Simulation summary

* Zr2Si2TeS [P4mm]: DFT-r2SCAN G_H 61.56 GPa, polycrystalline Young's modulus (Hill) 144.3 GPa, elastic stiffness constant C11 229.6 GPa, elastic stiffness constant C12 45.46 GPa, elastic stiffness constant C13 40.34 GPa, elastic stiffness constant C33 65.50 GPa
* TaNb5W4Mo4 [Amm2]: PET-MAD-S 1.6 (machine-learned potential) G_H 73.93 GPa, polycrystalline Young's modulus (Hill) 192.9 GPa, ω_max(Γ) of the simulation cell 229.8 cm^-1, mixing enthalpy with respect to Fmmm Ta3W2Mo2 and Fmmm Nb3W2Mo2 0.037 meV/atom, Poisson's ratio (Voigt–Reuss–Hill average) 0.304, longitudinal wave velocity of the polycrystalline aggregate 4.588 km s⁻¹
* Y2AgSn [P4/mmm]: PET-MAD-S 1.6 (machine-learned potential) G_H 24.75 GPa, polycrystalline Young's modulus (Hill) 65.41 GPa, elastic stiffness constant C11 94.63 GPa, elastic stiffness constant C12 28.84 GPa, elastic stiffness constant C13 56.04 GPa, elastic stiffness constant C33 79.89 GPa
* Cd4Zn3S7 [Imm2]: PET-MAD-S 1.6 (machine-learned potential) G_H 21.54 GPa, polycrystalline Young's modulus (Hill) 58.25 GPa, Poisson's ratio (Voigt–Reuss–Hill average) 0.352
* Ba2ZrSnO6 [Fm-3m]: rigid-ion Morse (force field) G_H 96.30 GPa, polycrystalline Young's modulus (Hill) 242.0 GPa, Poisson's ratio (Voigt–Reuss–Hill average) 0.256, longitudinal wave velocity of the polycrystalline aggregate 6.625 km s⁻¹, transverse sound velocity v_t of the polycrystalline aggregate 3.792 km s⁻¹, θ_D^el 515.6 K
* Ti2Co2Pd [P4/mbm]: EAM (force field) G_H 35.63 GPa, polycrystalline Young's modulus (Hill) 98.17 GPa, elastic stiffness constant C11 155.9 GPa, elastic stiffness constant C12 120.0 GPa, elastic stiffness constant C13 124.8 GPa, elastic stiffness constant C33 154.0 GPa
* IrNiSi [P4/nmm]: PET-OMat-S (machine-learned potential) G_H 74.01 GPa, polycrystalline Young's modulus (Hill) 199.6 GPa, elastic stiffness constant C11 255.2 GPa, elastic stiffness constant C12 188.0 GPa, elastic stiffness constant C13 186.9 GPa, elastic stiffness constant C33 372.2 GPa
* CaScAuTe3 [P2_1/m]: PET-MAD-S 1.6 (machine-learned potential) G_H 19.01 GPa, polycrystalline Young's modulus (Hill) 49.75 GPa, Poisson's ratio (Voigt–Reuss–Hill average) 0.308, longitudinal wave velocity of the polycrystalline aggregate 3.230 km s⁻¹, transverse sound velocity v_t of the polycrystalline aggregate 1.700 km s⁻¹, θ_D^el 186.5 K
* Hg2SeS [Cm]: Stillinger-Weber (force field) G_H 21.29 GPa, polycrystalline Young's modulus (Hill) 57.06 GPa, ω_max(Γ) of the simulation cell 337.7 cm^-1, mixing enthalpy with respect to P63mc HgSe and P63mc HgS 4.384 meV/atom, Poisson's ratio (Voigt–Reuss–Hill average) 0.340, longitudinal wave velocity of the polycrystalline aggregate 3.312 km s⁻¹
* MgTi2O4 [Cmcm]: DFT-PBEsol G_H 101.2 GPa, polycrystalline Young's modulus (Hill) 260.6 GPa, Poisson's ratio (Voigt–Reuss–Hill average) 0.288, longitudinal wave velocity of the polycrystalline aggregate 8.662 km s⁻¹, transverse sound velocity v_t of the polycrystalline aggregate 4.725 km s⁻¹, θ_D^el 737.3 K
* Pb3SSe2 [P21/m]: PET-OMAD-S (machine-learned potential) G_H 23.31 GPa, polycrystalline Young's modulus (Hill) 60.37 GPa, Poisson's ratio (Voigt–Reuss–Hill average) 0.295, longitudinal wave velocity of the polycrystalline aggregate 3.132 km s⁻¹, transverse sound velocity v_t of the polycrystalline aggregate 1.690 km s⁻¹, θ_D^el 186.0 K
* Ta6Cu3Pd [Amm2]: EAM (force field) G_H 43.90 GPa, polycrystalline Young's modulus (Hill) 118.9 GPa, ω_max(Γ) of the simulation cell 196.2 cm^-1, mixing enthalpy with respect to I4/mmm Ta3Pd2 and I4/mmm Ta3Cu2 1.039 meV/atom, Poisson's ratio (Voigt–Reuss–Hill average) 0.354, longitudinal wave velocity of the polycrystalline aggregate 3.712 km s⁻¹
* Zn2Hg3Se2Te3 [Cm]: MACE-MPA-0 (machine-learned potential) G_H 15.51 GPa, polycrystalline Young's modulus (Hill) 41.13 GPa, ω_max(Γ) of the simulation cell 185.1 cm^-1, mixing enthalpy with respect to Imm2 Zn5Se2Te3 and Imm2 Hg5Se2Te3 11.03 meV/atom, Poisson's ratio (Voigt–Reuss–Hill average) 0.326, longitudinal wave velocity of the polycrystalline aggregate 2.987 km s⁻¹
* InGaNb2O8 [P2]: DFT-PBEsol G_H 68.21 GPa, polycrystalline Young's modulus (Hill) 182.6 GPa, ω_max(Γ) of the simulation cell 796.5 cm^-1, mixing enthalpy with respect to P2/c InNbO4 and P2/c GaNbO4 13.28 meV/atom, Poisson's ratio (Voigt–Reuss–Hill average) 0.339, longitudinal wave velocity of the polycrystalline aggregate 6.779 km s⁻¹
* Ba2PN3 [P-1]: DFT-PBEsol G_H 33.96 GPa, polycrystalline Young's modulus (Hill) 89.61 GPa, Poisson's ratio (Voigt–Reuss–Hill average) 0.319, longitudinal wave velocity of the polycrystalline aggregate 4.720 km s⁻¹, transverse sound velocity v_t of the polycrystalline aggregate 2.431 km s⁻¹
* In3Au2Sb2P3 [Cm]: MACE-MPA-0 (machine-learned potential) G_H 18.40 GPa, polycrystalline Young's modulus (Hill) 50.29 GPa, ω_max(Γ) of the simulation cell 193.1 cm^-1, Poisson's ratio (Voigt–Reuss–Hill average) 0.366, longitudinal wave velocity of the polycrystalline aggregate 3.308 km s⁻¹, transverse sound velocity v_t of the polycrystalline aggregate 1.518 km s⁻¹
* Na2AgBi3ZrS8 [C2/m]: MACE-MPA-0 (machine-learned potential) G_H 18.76 GPa, polycrystalline Young's modulus (Hill) 48.72 GPa, ω_max(Γ) of the simulation cell 277.6 cm^-1, mixing enthalpy with respect to R-3m Ag3Bi3ZrS8 and R-3m Na3Bi3ZrS8 2.240 meV/atom, Poisson's ratio (Voigt–Reuss–Hill average) 0.299, longitudinal wave velocity of the polycrystalline aggregate 3.604 km s⁻¹
* Ba6MoW3O18 [R3]: PET-OMAD-S (machine-learned potential) G_H 26.81 GPa, polycrystalline Young's modulus (Hill) 71.77 GPa, ω_max(Γ) of the simulation cell 843.2 cm^-1, mixing enthalpy with respect to R-3c Ba3W2O9 and R-3c Ba3Mo2O9 -0.460 meV/atom, Poisson's ratio (Voigt–Reuss–Hill average) 0.339, longitudinal wave velocity of the polycrystalline aggregate 3.914 km s⁻¹
* NiPd5Sn8 [P1]: MACE-MPA-0 (machine-learned potential) G_H 29.86 GPa, polycrystalline Young's modulus (Hill) 80.37 GPa, ω_max(Γ) of the simulation cell 187.9 cm^-1, mixing enthalpy with respect to C2/m Ni3Sn4 and C2/m Pd3Sn4 4.639 meV/atom, Poisson's ratio (Voigt–Reuss–Hill average) 0.346, longitudinal wave velocity of the polycrystalline aggregate 3.794 km s⁻¹
* AlSeCl [P3m1]: PET-MAD-S 1.6+D3(BJ) (machine-learned potential) G_H 14.72 GPa, polycrystalline Young's modulus (Hill) 37.27 GPa, elastic stiffness constant C11 75.88 GPa, elastic stiffness constant C12 24.83 GPa, elastic stiffness constant C13 5.43 GPa, elastic stiffness constant C33 37.59 GPa
* VZnPt7 [Imm2]: MACE-MPA-0 (machine-learned potential) G_H 73.42 GPa, polycrystalline Young's modulus (Hill) 199.5 GPa, ω_max(Γ) of the simulation cell 199.7 cm^-1, mixing enthalpy with respect to I4/mmm VZn8 and I4/mmm VPt8 -105.2 meV/atom, Poisson's ratio (Voigt–Reuss–Hill average) 0.358, longitudinal wave velocity of the polycrystalline aggregate 4.288 km s⁻¹
* HgCd2SSe2 [P1]: PET-OMat-S+D3(BJ) (machine-learned potential) G_H 14.21 GPa, polycrystalline Young's modulus (Hill) 39.04 GPa, Poisson's ratio (Voigt–Reuss–Hill average) 0.374, longitudinal wave velocity of the polycrystalline aggregate 3.392 km s⁻¹, transverse sound velocity v_t of the polycrystalline aggregate 1.521 km s⁻¹, θ_D^el 168.8 K
* TiVO4 [C2/m]: DFT-PBEsol G_H 62.94 GPa, polycrystalline Young's modulus (Hill) 169.5 GPa, largest local spin magnetic moment μ_spin 0.681 Bohr magnetons, Poisson's ratio (Voigt–Reuss–Hill average) 0.347, longitudinal wave velocity of the polycrystalline aggregate 8.275 km s⁻¹, transverse sound velocity v_t of the polycrystalline aggregate 4.009 km s⁻¹
* Ag4SiCO6 [Pm]: DFT-r2SCAN G_H 19.70 GPa, polycrystalline Young's modulus (Hill) 55.02 GPa, Poisson's ratio (Voigt–Reuss–Hill average) 0.396, longitudinal wave velocity of the polycrystalline aggregate 4.281 km s⁻¹, transverse sound velocity v_t of the polycrystalline aggregate 1.774 km s⁻¹, θ_D^el 257.2 K
* ZnInPS [R3m]: PET-MAD-S 1.6 (machine-learned potential) G_H 30.41 GPa, polycrystalline Young's modulus (Hill) 79.06 GPa, elastic stiffness constant C11 112.3 GPa, elastic stiffness constant C12 46.13 GPa, elastic stiffness constant C13 38.07 GPa, elastic stiffness constant C33 123.5 GPa
* MoRh6Ga [P4/mmm]: PET-MAD-S 1.6 (machine-learned potential) G_H 110.0 GPa, polycrystalline Young's modulus (Hill) 285.0 GPa, elastic stiffness constant C11 409.7 GPa, elastic stiffness constant C12 105.3 GPa, elastic stiffness constant C13 178.3 GPa, elastic stiffness constant C33 345.8 GPa
* Zr3Co4Si4 [Immm]: MACE-MPA-0 (machine-learned potential) G_H 112.2 GPa, polycrystalline Young's modulus (Hill) 281.4 GPa, ω_max(Γ) of the simulation cell 414.8 cm^-1, Poisson's ratio (Voigt–Reuss–Hill average) 0.254, longitudinal wave velocity of the polycrystalline aggregate 7.197 km s⁻¹, transverse sound velocity v_t of the polycrystalline aggregate 4.132 km s⁻¹
* Sc2Pd2Ga [Immm]: SevenNet-0 (machine-learned potential) G_H 17.53 GPa, polycrystalline Young's modulus (Hill) 49.78 GPa, Poisson's ratio (Voigt–Reuss–Hill average) 0.419, longitudinal wave velocity of the polycrystalline aggregate 4.350 km s⁻¹, transverse sound velocity v_t of the polycrystalline aggregate 1.620 km s⁻¹, θ_D^el 206.9 K
* SrMg2O3 [Immm]: SevenNet-l3i5 (machine-learned potential) G_H 65.38 GPa, polycrystalline Young's modulus (Hill) 163.1 GPa, Poisson's ratio (Voigt–Reuss–Hill average) 0.247, longitudinal wave velocity of the polycrystalline aggregate 6.937 km s⁻¹, transverse sound velocity v_t of the polycrystalline aggregate 4.019 km s⁻¹, θ_D^el 570.8 K
* MnAl2Ge [Cmcm]: PET-OMat-S (machine-learned potential) G_H 60.46 GPa, polycrystalline Young's modulus (Hill) 155.1 GPa, Poisson's ratio (Voigt–Reuss–Hill average) 0.282, longitudinal wave velocity of the polycrystalline aggregate 6.258 km s⁻¹, transverse sound velocity v_t of the polycrystalline aggregate 3.445 km s⁻¹, θ_D^el 465.7 K
* GaAl4P4As [Cm]: PET-OMat-S (machine-learned potential) G_H 45.51 GPa, polycrystalline Young's modulus (Hill) 114.3 GPa, Poisson's ratio (Voigt–Reuss–Hill average) 0.255, theoretical Vickers hardness (H_v, empirical model) 6.872 GPa, longitudinal wave velocity of the polycrystalline aggregate 6.884 km s⁻¹, transverse sound velocity v_t of the polycrystalline aggregate 3.946 km s⁻¹
* Co5Pd2 [C2/m]: MEAM (force field) G_H 97.87 GPa, polycrystalline Young's modulus (Hill) 256.9 GPa, Poisson's ratio (Voigt–Reuss–Hill average) 0.312, longitudinal wave velocity of the polycrystalline aggregate 6.029 km s⁻¹, transverse sound velocity v_t of the polycrystalline aggregate 3.150 km s⁻¹, θ_D^el 455.7 K